* reaction Al(C2H5)3* → Al(C2H5)2* + C2H5* on Al/Ni-terminated NiAl(110) precovered with 4.3 CO per nm², A = 0.94 nm²: RPBE//rev-vdW-DF2 (remark: it may split as it lands; the reactant is unbound in this method, so this means little) E<sub>a</sub> from the adsorbed reactant 0.11 eV
* the reaction Ru(PF2)(PF3)* → Ru(PF3)* + PF2* on Ru(0001): rev-vdW-DF2 (remark: this method missed its lab check) E<sub>a</sub> from the adsorbed reactant 0.78 eV
* reaction Mo(CH2CHCH2)Cp(CO)2* → Mo(CH2CHCH2)(CO)2* + (Cp)* on Mo(110) precovered with 4.6 NH per nm², A = 1.75 nm²: optB88-vdW//rev-vdW-DF2 (remark: the same calculation in rev-vdW-DF2 missed its lab check on clean surfaces' barriers; a lower path may have been missed; only an estimate, as no saddle converged; DFT didn't follow the whole path) E<sub>a</sub> from the adsorbed reactant 2.14 eV, TS energy vs. gas-phase reactant -2.33 eV
* HCOOH* → HCOO* + H* on Rh(111) precovered with 6.0 CO/nm², A = 1.01 nm²: RPBE//rev-vdW-DF2 E<sub>a</sub> from the adsorbed reactant 0.77 eV, reverse barrier referenced to the products adsorbed separately 0.89 eV